Calculated properties

Q: What does SCAN give for magnesium monoxide(001) surface (10.6 Å film)?
A: The valence band maximum below the vacuum level is 5.47 eV.
When MgO (Fm-3m) is measured, the ionisation energy is 6.7 eV (MIES).

Task: estimate the r2SCAN meta-GGA result for a 2D sheet of orthorhombic vanadium oxymonochloride (Pmmn, #59) (2 layers).
Answer: valence band maximum below the vacuum level 5.58 eV

Task: estimate the r2SCAN meta-GGA result for rhombohedral Al2PAs(11-20) surface (R3m, #160) (7.9 Å film).
Answer: valence band maximum below the vacuum level 5.84 eV

Task: estimate the HSE06 hybrid DFT result for a 2D sheet of α-anhydrous magnesium chloride (R-3m, #166) (1 layer).
Answer: valence band maximum below the vacuum level 9.20 eV

Task: estimate the HSE06@PBE result for orthorhombic GeSi3(110) surface (Pmma, #51) (6.9 Å film, hydrogen-capped).
Answer: valence band maximum below the vacuum level 5.79 eV

Q: What does PBE+D3(BJ) give for a 2D sheet of monoclinic BiSbTe3 (P2/m, #10) (2 layers)?
A: The valence band maximum below the vacuum level is 4.79 eV.

Task: estimate the r²SCAN+rVV10 result for the (100) surface of TiO2(B) (C2/m) (11.7 Å film).
Answer: valence band maximum below the vacuum level 7.87 eV
In the lab, TiO2 (anatase, I41/amd) shows an ionisation energy of 7.3 eV (valence band maximum relative to vacuum).

Task: estimate the HSE06@PBE result for the (10-10) surface of wurtzite CdTe (P63mc) (8.1 Å film).
Answer: valence band maximum below the vacuum level 5.77 eV
In experiments on CdTe (F-43m), the ionisation energy is 5.78 eV.

Q: What does HSE06@PBE give for the (001) surface of monoclinic HfO2 (P21/c) (5.2 Å film)?
A: The valence band maximum below the vacuum level is 8.39 eV.

Task: estimate the r2SCAN meta-GGA result for rhombohedral Sn2Si3C2Ge3(11-20) surface (R3m, #160) (3.7 Å film).
Answer: valence band maximum below the vacuum level 4.70 eV

Q: What does DFT-LDA give for a 2D sheet of BiSb3SeSTe4?
A: The valence band maximum below the vacuum level is 5.23 eV.

Task: estimate the DFT (PBE) result for monoclinic lithium zirconium oxide(010) surface (9.1 Å film).
Answer: valence band maximum below the vacuum level 5.45 eV